Computed values

According to PBEsol, C4H12I4N2 (P-1) (under an applied pressure of 4 GPa) has a lowest optical phonon frequency at Γ (imaginary shown as negative) of 50.70 1/cm, a one-third of the trace of the high-frequency dielectric tensor of 5.373 and a static refractive index n(0) averaged over directions of 2.318. According to vdW-DF, Cu3NbSe3Te (R3m) has a me* of 1.17 m_e.